## Mo1 Se1 Te1 in R3m, rhombohedral
PBE+D3(BJ) results
direction-averaged hole mass m$_{h}$ (harmonic mean): 1.042 mₑ
VRH shear modulus G: 40.06 GPa
Young's modulus E in the Hill approximation: 96.71 GPa
C11: 162.1 GPa
C12: 37.43 GPa

## GaAuS3 in Cc
DFT-PBE results
remark: doubtful
direction-averaged hole mass m$_{h}$ (harmonic mean): 1.162 mₑ

## Ge3 Hf3 N8 in C2, monoclinic
DFT (LDA) results
direction-averaged hole mass m$_{h}$ (harmonic mean): 0.858 mₑ

## β-PbO in Pbcm, orthorhombic, 2D sheet, 2-layer-thick film
r²SCAN+D3(BJ) results
remark: doubtful
direction-averaged hole mass m$_{h}$ (harmonic mean): 3.166 mₑ

## indium gallium selenide In$_{3}$GaSe$_{4}$, 2D sheet
DFT-PBEsol results
remark: doubtful
direction-averaged hole mass m$_{h}$ (harmonic mean): 8.570 mₑ

## cesium silver chloride CsAg$_{3}$Cl$_{4}$ in Pm$\bar{3}$m, cubic
DFT-PBEsol results
remark: doubtful
direction-averaged hole mass m$_{h}$ (harmonic mean): 0.915 mₑ

## Ba1 O6 Sr1 Ti1 Zr1 in I$\bar{4}$, tetragonal
DFT-PBEsol results
remark: doubtful
direction-averaged hole mass m$_{h}$ (harmonic mean): 1.383 mₑ

## Cl5 Cs4 Ge1 I7 Sn1 in P1, triclinic
DFT-r2SCAN results
remark: doubtful
direction-averaged hole mass m$_{h}$ (harmonic mean): 0.922 mₑ